DFT results

Formula, Space group, System, Method, Result
TaNiAl2, I4/mmm, at 4.5 GPa, DFT (PBEsol), lattice parameter a 3.818 Å; lattice constant c 7.707 Å; volumetric mass density 8.678 g/cc; average nearest-neighbor distance 2.700 Å
Hf1 N4 Nb1 Ti2, "P4mm, No. 99", -, PET-MAD-S 1.6 (machine-learned potential), second-order elastic constant C44 72.25 GPa
Cd2 S1 Se1, "P3m1, No. 156", -, HSE06 hybrid DFT, calculated band gap 1.76 eV
B2 Te5, "I4/m, No. 87", -, DFT (PBEsol), lowest zone-center optical phonon frequency (negative if imaginary) 85.21 cm-1